Computed values

compound & theory & electrons per atom (filled shells, N 2p) & band centre from the Fermi level (filled shells, N 2p) [eV] \\
\hline
antiperovskite Nd$_3$SnN & r2SCAN+rVV10 & 4.0 & -3.48 \\